Simulation summary

r²SCAN run on ScMgHf₂N (#123) finished: CIELAB lightness L* = 75, a* (CIELAB colour) = -1, CIELAB yellow-blue coordinate b* = -4, CIELAB chroma C* = 5
r²SCAN run on Y₄PdAg₂Al (#166) finished: CIELAB lightness L* = 71, a* (CIELAB colour) = 3, CIELAB yellow-blue coordinate b* = 0.00, CIELAB chroma C* = 3
r²SCAN run on Ca₂Pd₄GaGe₃ (#115) finished: CIELAB lightness L* = 87, a* (CIELAB colour) = -3, CIELAB yellow-blue coordinate b* = 13, CIELAB chroma C* = 13
r²SCAN run on Ca2AuZn2P3 (P63/mmc) finished: CIELAB lightness L* = 69, a* (CIELAB colour) = -2, CIELAB yellow-blue coordinate b* = -4, CIELAB chroma C* = 4
r²SCAN run on ordered Ba₀.₅Sr₀.₅Au (#123) finished: CIELAB lightness L* = 69, a* (CIELAB colour) = 0.00, CIELAB yellow-blue coordinate b* = 29, CIELAB chroma C* = 29
r²SCAN run on La₃Sn₇ (#65) finished: CIELAB lightness L* = 81, a* (CIELAB colour) = 3, CIELAB yellow-blue coordinate b* = 0.00, CIELAB chroma C* = 3
r²SCAN run on Sr₂CaCu₂ (#127) finished: CIELAB lightness L* = 82, a* (CIELAB colour) = 1, CIELAB yellow-blue coordinate b* = 6, CIELAB chroma C* = 6
r²SCAN run on Ti4Ga3 (P63/m) finished: CIELAB lightness L* = 78, a* (CIELAB colour) = 0.00, CIELAB yellow-blue coordinate b* = -2, CIELAB chroma C* = 2
r²SCAN run on La₂Cu₂Al (#71) finished: CIELAB lightness L* = 83, a* (CIELAB colour) = -3, CIELAB yellow-blue coordinate b* = 6, CIELAB chroma C* = 7
r2SCAN+rVV10 run on BiScS₂ (#15) finished: CIELAB lightness L* = 69, a* (CIELAB colour) = -5, CIELAB yellow-blue coordinate b* = 9, CIELAB chroma C* = 11
r²SCAN run on Hf₃Mn₂Ga (#123) finished: CIELAB lightness L* = 78, a* (CIELAB colour) = 0.00, CIELAB yellow-blue coordinate b* = -2, CIELAB chroma C* = 2
r²SCAN run on Ca₂PtGe (#38) finished: CIELAB lightness L* = 75, a* (CIELAB colour) = -3, CIELAB yellow-blue coordinate b* = 14, CIELAB chroma C* = 14
r²SCAN run on La₂AlSi₂ (#127) finished: CIELAB lightness L* = 80, a* (CIELAB colour) = -2, CIELAB yellow-blue coordinate b* = 3, CIELAB chroma C* = 3
r²SCAN run on Sc₅RhPd₂ (#55) finished: CIELAB lightness L* = 74, a* (CIELAB colour) = 5, CIELAB yellow-blue coordinate b* = 8, CIELAB chroma C* = 9
r²SCAN run on TaNbRhCu (#47) finished: CIELAB lightness L* = 85, a* (CIELAB colour) = 0.00, CIELAB yellow-blue coordinate b* = 14, CIELAB chroma C* = 14
r²SCAN run on Pt₂Cu₃Ga (#15) finished: CIELAB lightness L* = 82, a* (CIELAB colour) = 0.00, CIELAB yellow-blue coordinate b* = 5, CIELAB chroma C* = 5
r²SCAN run on TiVMn₂ (#123) finished: CIELAB lightness L* = 75, a* (CIELAB colour) = 2, CIELAB yellow-blue coordinate b* = 2, CIELAB chroma C* = 3
r²SCAN run on Mg₈Bi (#139) finished: CIELAB lightness L* = 92, a* (CIELAB colour) = 0.00, CIELAB yellow-blue coordinate b* = 0.00, CIELAB chroma C* = 0.00
r²SCAN run on TiCrGeC (#164) finished: CIELAB lightness L* = 76, a* (CIELAB colour) = 0.00, CIELAB yellow-blue coordinate b* = -2, CIELAB chroma C* = 2
r²SCAN run on La₄RhPtAu₂ (#10) finished: CIELAB lightness L* = 82, a* (CIELAB colour) = 9, CIELAB yellow-blue coordinate b* = 24, CIELAB chroma C* = 25
r²SCAN run on ordered Ga₀.₃₇₅Al₀.₆₂₅ (#69) finished: CIELAB lightness L* = 97, a* (CIELAB colour) = 0.00, CIELAB yellow-blue coordinate b* = -1, CIELAB chroma C* = 1
r²SCAN run on Th₂CuAuAl₆ (#99) finished: CIELAB lightness L* = 80, a* (CIELAB colour) = 2, CIELAB yellow-blue coordinate b* = -2, CIELAB chroma C* = 3
r2SCAN+rVV10 run on Zr₃Bi₂Sb (#63) finished: CIELAB lightness L* = 76, a* (CIELAB colour) = 0.00, CIELAB yellow-blue coordinate b* = 3, CIELAB chroma C* = 3
r²SCAN run on SrPd9Al2 (I41/amd) finished: CIELAB lightness L* = 79, a* (CIELAB colour) = -1, CIELAB yellow-blue coordinate b* = 3, CIELAB chroma C* = 3